With MACE-MPA-0 (machine-learned potential), we obtain for Mg3Zn4O7 in Cm (Cm order with 43% unlike pairs) an E_rel (reference: Cm ordering, 48% unlike pairs) of 1.115 meV per atom.